formula & symmetry & functional & shortest La–neighbor distance in the first coordination shell [Å] & largest La–ligand distance in the first coordination shell [Å] \\
\hline
LaBi3O8 & Cm & DFT (r2SCAN) & 2.436 & 2.657 \\